DFT results

Formula & System & Theory & Remark & Magnetic moment of Ga (at the easiest hop's saddle) [μB] & Distance from Ga to its nearest atom (at the easiest hop's saddle) [Å] \\
\hline
excess Ga atom in non-crystalline Ti$_{37}$Al$_{27}$C$_{36}$ & largest interstitial voids as initial sites, relaxed, arithmetic mean over sites & r²SCAN & a learned potential made the glass & 0.0 & 2.37 \\